{"compound": "In₅C₃P", "space_group": "P6₃mc", "method": "PBEsol", "spectral reflectance at 589 nm [%]": 40.31, "index of refraction at 589 nm": 4.013, "589 nm extinction coefficient": 1.328, "index of refraction at 193 nm": 1.460, "193 nm extinction coefficient": 2.349}
{"compound": "Ga₆P₂AsSb₃", "space_group": "P3m1", "method": "PBEsol+D3(BJ)", "volume [Å3/atom]": 24.4}
{"compound": "GdAlH₆", "space_group": "R3̄m", "method": "HSE06", "max. atomic spin moment m_s [μB]": 6.857}
{"compound": "Sc₂InGa₂N₅", "space_group": "C2/m", "method": "HSE06", "theoretical energy gap [eV]": 3.32}